Simulation summary

- (101)-oriented α-cristobalite SiO2 with 4.9 single surface silanol groups per square nanometer, etch step (*O)ZrF3 + H2O(g) → *OH + ZrF3(OH)(g) (H2O breaking the last Zr-O back bond; once the site has reacted with 2 HF; Zr in place of the reacting Si atom; the site also has a dative bond to *OH), computational cell spanning 1.63 nm² in the surface plane: HSE06-D3(BJ)//r2SCAN+rVV10 with a ωB97M-V cluster correction (remark: r2SCAN+rVV10 missed its lab check on barriers; in some methods the barrier is that of a needless saddle; the saddle may be that of another motion) ETS (relative to separated reactants) 0.71 eV, reverse barrier (from the adsorbed state) 1.59 eV, overall reaction barrier, taken as the greatest climb from any state to a later one on the energy profile including desorption 2.44 eV